Calculated properties

In<sub>3</sub>Ga<sub>2</sub>P<sub>3</sub>As<sub>2</sub> in #44 by LDA → hole effective mass (harmonic mean over directions) 0.079 m_e, modulus of rigidity (Hill average) 37.47 GPa, Young's modulus (Voigt–Reuss–Hill average) 95.81 GPa
SnSiGeO<sub>6</sub> in #1 by vdW-DF → electron band mass 0.49 m_e
CdCl2-type nickel chloride in #166, sheet, 2-layer-thick film by LDA → electron affinity (EA) 5.89 eV
ordered Ta<sub>0.5</sub>Nb<sub>1.5</sub>O<sub>5</sub> in #6 by HSE06 (remark: doubtful: it includes the strain energy of another functional's geometry) → energy relative to the composition-weighted average of Ta<sub>2</sub>O<sub>5</sub> and Nb<sub>2</sub>O<sub>5</sub> in their Pmmn forms 1.293 meV per atom
Mg<sub>3</sub>Al<sub>4</sub> in #12 by LDA → length of lattice vector a 9.780 angstrom, length of lattice vector b 2.944 angstrom, lattice parameter c 8.839 angstrom, ∠(a, c) of the conventional cell 95.16 deg
ZrSSe in #156, neutral Se vacancy, relative to the pure elements, supercell of 27 atoms by LDA (remark: doubtful: it includes the strain energy of another functional's geometry) → defect formation enthalpy ΔH<sub>f</sub> 2.92 eV
NiPt, (100) film, about 9 Å thick ({111} on the underlying cubic axes), with Cu for the outermost Pt by BLYP → magnetic moment 0.40 Bohr magnetons per atom
BiSbSeTe<sub>2</sub> in #160, sheet, 3-layer-thick film by LDA (remark: doubtful) → ionization energy 4.67 eV
Si<sub>3</sub>H in #164, sheet, 2-layer-thick film by rev-vdW-DF2 → cleaving energy 0.22 J/m2
Ca<sub>2</sub>VN<sub>3</sub>(0 0 1) surface in #15, t<sub>film</sub> = 5.7 Å by PBE → electron affinity (EA) 2.74 eV
Li2Mg in Cmcm, (100) surface, 4.9 Å film by BLYP → work function 1.85 eV
SiO2 in I41/amd, neutral O vacancy, 30-atom cell by HSE06@PBE → calculated largest energy gap near the Fermi level 4.663 eV, calculated energy separation between the highest filled and lowest empty states 4.663 eV; vs measured: undoped SiO2 (phase not stated): band gap = 9.0 eV (indirect)
LiPd<sub>2</sub>Cu in #225 by PBE → length of lattice vector a 6.010 angstrom
C40 NbSi2 in P6222, (0001) surface, 4.4 Å film by PBEsol → mean distance to the closest neighbouring atom 2.552 angstrom, film thickness (nucleus to nucleus) 2.332 angstrom, shortest nearest-neighbor distance 2.552 angstrom
V<sub>4</sub>ON<sub>3</sub> in #221 by LDA → incompressibility 351 GPa
Sr<sub>2</sub>MgH<sub>6</sub> in #164 by PBEsol → volume 11.7 Å³ per atom
ordered Hf<sub>0.25</sub>Zr<sub>0.75</sub>(11-20) surface in #187, t<sub>film</sub> = 7.9 Å by r2SCAN → work function 3.09 eV
NaCl-type magnesium selenide(0 0 1) surface, t<sub>film</sub> = 8.2 Å by PET-MAD-S 1.6 (machine-learned potential) → E<sub>surf</sub> 0.44 J/m2
In<sub>2</sub>GaAlO<sub>6</sub> in #187, neutral O vacancy (next to 3 Ga), cell size N<sub>atoms</sub> = 30 by PBEsol → avg. 1NN radial relaxation around the defect (+ outward, − inward) -0.107 angstrom, largest displacement magnitude among host-lattice atoms 0.107 angstrom
KI in Pm-3m, (110) surface, 9.2 Å film by PET-MAD-S 1.6+D3(BJ) (machine-learned potential) → E<sub>surf</sub> 0.24 J/m2; vs measured: KI (Fm-3m): surface energy = 0.139 J/m² ((001) face, extrapolated to 0 K, cleavage or contact angle)
KRbAl2Ge2O8 in P3 by revPBE+D3(BJ) → electron band mass 0.47 m_e
Ga<sub>5</sub>AlP<sub>2</sub>As<sub>4</sub> in #6 by MACE-MPA-0+D3(BJ) (machine-learned potential) → E<sub>form</sub> -0.37 eV/atom
1T-hafnium disulfide, sheet, 1 monolayer by LDA → electron affinity (EA) 5.43 eV
NbWMoC<sub>3</sub> in #156, B on the C site (next to 3 Mo and 3 Nb), 1-in-12 replacement by rev-vdW-DF2 → average DOS within approximately ±0.4 eV of the Fermi level 0.436 states/eV per atom